intermetallic FeCo4Ni7(001) slab (space group P-1, No. 2), 6.0 Å thin film
functional: DFT-r2SCAN
surface formation energy: 2.3 J m⁻²

intermetallic Co2Ag5Al (space group P4mm, No. 99)
functional: MACE-MPA-0 (machine-learned potential)
VRH shear modulus G: 40.08 GPa
E_Hill: 106.3 GPa
ω_max(Γ) of the simulation cell: 262.4 cm⁻¹
Poisson's ratio from the Hill-averaged bulk and shear moduli: 0.326
longitudinal sound velocity v_l (polycrystalline): 4.134 km s⁻¹
S-wave velocity of the polycrystalline material: 2.100 km s⁻¹

Ga4Al4Te3Se5 (space group P3m1, No. 156), neutral Se vacancy defect (site 3 of 5), 48-atom simulation cell
functional: r2SCAN+D3(BJ)
average outward movement of the atoms coordinating the defect site: -0.274 Å
maximum host-atom displacement: 0.275 Å

PdZrSb2, (100) film, about 8 Å thick (on the ordered crystal's own axes)
functional: DFT (LDA)
work function φ: 4.4 eV

La3Al2O7 (lanthanum aluminum oxide) (space group I4/mmm, No. 139), Al-site In, 1/8 substitution
functional: SevenNet-0 (machine-learned potential)
substitution energy E_sub: 5.0 eV

Pb2CdI6 (space group P-31m), sheet, 2 layers
functional: DFT (LDA)
conduction band minimum below the vacuum level: 4.1 eV

sinoite (disilicon dinitride oxide), Si-site Rh, 1/12 substitution
functional: DFT-r2SCAN
a: 9.021 Å
b: 5.511 Å
c lattice constant: 4.872 Å
mean dopant–neighbour distance over the 4 closest atoms: 1.936 Å
lattice volume change on a per-atom basis: 1.953 %

LiGaO2 (lithium gallium oxide) (space group I-42d, No. 122), (110) surface plane, 6.3 Å thin film
functional: DFT-HSE06
surface formation energy: 1.3 J m⁻²

ZrS2 (zirconium(IV) sulfide) (space group P2_1/m, No. 11), (100) surface plane, 4.8 Å thin film
functional: DFT-HSE06
calculated E_gap: 1.8 eV
expt.: ZrS2 (P-3m1): band gap = 1.68 eV (n-type)

GeSi11 (space group R3, No. 146), neutral H interstitial, in the silicon-rich limit, using a cell of 48 atoms
functional: DFT-PBEsol
formation energy E_f: 1.4 eV

intermetallic MoNi2Zn (space group P4/mmm, No. 123)
functional: PET-OMat-S (machine-learned potential)
V/N: 13 Å³ per atom

intermetallic Mn2FeNi (space group I-4m2, No. 119)
functional: DFT-PBEsol
remark: doubtful; without LO-TO splitting
highest optical phonon frequency at Γ: 282 cm⁻¹

Rh2O3(II)-type iron(III) oxide(100) slab (space group Pbcn, No. 60), 3.4 Å thin film
functional: DFT (LDA)
work function φ: 5.7 eV
expt.: Fe2O3 (R-3c): work function = 5.4 eV (average for clean surface)

intermetallic MgYAl (space group P31m, No. 157)
functional: DFT-r2SCAN
a: 7.369 Å
c lattice constant: 4.541 Å

intermetallic MoCuAl4 (space group P4/mmm, No. 123), Mo-site Cr, 1/4 substitution
functional: DFT-r2SCAN
a: 3.956 Å
c lattice constant: 6.562 Å
mean dopant–neighbour distance over the 8 closest atoms: 2.685 Å
lattice volume change on a per-atom basis: 0.623 %

Sr2Pd2Bi3, (100) film, about 11 Å thick (on the ordered crystal's own axes)
functional: TM
work function φ: 3.1 eV

intermetallic Ni2Al9 (space group P2_1/c, No. 14), neutral Al-on-Ni antisite defect, 44-atom simulation cell
functional: r2SCAN+rVV10
DOS within ~0.4 eV of E_F: 0.326 states/eV per atom

monoclinic niobium ditelluride
functional: SOGGA
DOS within ~0.4 eV of E_F: 0.463 states/eV per atom

La3AuGa3Ge2 (lanthanum gold gallium germanide) (space group P-62m, No. 189), (10-10) surface plane, 6.3 Å thin film
functional: vdW-DF2
remark: doubtful: it includes the strain energy of another functional's geometry
surface formation energy: 0.7 J m⁻²

Ca2Pt2Sn (space group C2/m), In substituting for Sn, 1 in 6
functional: rev-vdW-DF2
remark: doubtful: it includes the strain energy of another functional's geometry
substitution energy E_sub: 0.0 eV

Li4IrO5 (lithium iridium oxide) (space group I4/m, No. 87)
functional: DFT-HSE06
remark: doubtful: it includes the strain energy of another functional's geometry
ΔH_f: -1.4 eV/atom

Pt2NiAl3 (space group R3m)
functional: r2SCAN+rVV10
DOS within ~0.4 eV of E_F: 0.468 states/eV per atom

Hf2Zn (space group I4/mmm), Ta substituting for Hf, 1 in 18
functional: DFT-r2SCAN
substitution energy E_sub: 0.7 eV

YNi2B2C (yttrium nickel borocarbide) (space group I4/mmm, No. 139)
functional: DFT (LDA)
remark: doubtful: it includes the strain energy of another functional's geometry
ΔH_f: -0.6 eV/atom